Computed values

B3LYP-D4/C-PCM gives the aqueous Si(OSiH3)F2-OSiH3 + F⁻ reaction (Si–O cleavage, SiO2 cluster model) (no explicit water beyond the model, etchant concentration 1 mol·L⁻¹, associative mechanism) (remark: this method missed its lab check; rough, as its top isn't a saddle; with so few waters the barrier may be far off) a G(top) − G(bottom) at 25 °C for the two points that set the ωB97M-V barrier of 121.9 kJ/mol. PBEsol on r²SCAN geometries gives the Ir_Si defect in Pd2Si [#189] (most favorable crystallographically distinct site, rich conditions limited only by the pure elements or spontaneous vacancies, no other intermetallics or compounds included) (remark: not checked against measurements) an Ir impurity formation energy in the Pd-rich limit, referenced to bulk Ir of 1.38 eV and an Ir impurity formation energy in the Si-rich limit, referenced to bulk Ir of 3.67 eV. B2GP-PLYP-D3(BJ)//ωB97X-D3(BJ) gives the gas-phase dissociation CoCp(thf) → CoCp + THF (thf: tetrahydrofuran) (remark: not checked against measurements) a bond dissociation energy at 0 K of 1.17 eV. DD-RSH-CAM gives the Au_Zr defect in ZrSiO4 [#141] (remark: spin-orbit coupling matters here, and is left out; less sure for a partly filled d or f shell) a charge-state transition level (-2/-3) referenced to the VBM of 5.36 eV and a charge-state transition level (-2/-3) under the CBM of 2.64 eV. PW6B95-D3(BJ)//ωB97X-D3(BJ) gives the gas-phase oxidative addition Ru(cod)(CO)2 + CH3CH2I → Ru(C2H5)(cod)I(CO)2 (cod: 1,5-cyclooctadiene) (remark: the same calculation in ωB97M-V missed its lab check on transition metals' reaction enthalpies) a heat of reaction ΔH at 298 K of -136.5 kJ/mol. PBE0-D3(BJ)//ωB97X-D3(BJ) gives gaseous GaCpMe2 (name: (cyclopentadienyl)dimethylgallium) (remark: not checked against measurements) an EA_adiab of 0.15 eV and a VDE (anion) of 1.18 eV. ωB97X-D3(BJ) gives the product complex for the gas-phase ligand-exchange reaction Ta(CH3)4Cl + Al(CH3)3 → Ta(CH3)5 + Al(CH3)2Cl (singlet spin state) an Al–Cl distance (bond formed in the reaction) of 2.27 Å and an Al-Cl MBO (bond formed on reaction) of 0.60. r²SCAN predicts that Ni on Ti's site in anatase TiO2 [I41/amd] (net spin 1 μB at charge -1 and 2 μB at charge -2) (remark: such energies were too low in their lab check) has a vertical photoluminescence energy for electron capture at charge -1 of 0.24 eV and a vertical absorption energy for exciting an electron from the defect at charge -2 to the conduction band of 2.21 eV.